Calculated properties

* CaScCu2Pb2 (space group P-3m1, no. 164): HISS (remark: without LO-TO splitting) maximum zone-center phonon frequency (no LO-TO splitting) 212 cm-1